Task: estimate the rev-vdW-DF2 result for Ru(cyclo[C(C(CH3)2)CHCHC(CH3)CHCH])(chd) adsorbed on Ru(0001) (chd: 1,3-cyclohexadiene) (remark: a bond is so stretched that an adsorbate may be little more than its pieces; some starts fell apart, so it may be short-lived).
Answer: shortest bond from adsorbate Ru to surface Ru 2.52 Å, shortest interfacial C–Ru bond, adsorbate C to surface Ru 2.14 Å, longest C-C bond length in the adsorbate 1.53 Å, intra-adsorbate Ru–H bond length 1.88 Å, intra-adsorbate C–H bond length 1.16 Å and longest Ru–C bond in the adsorbed species 2.21 Å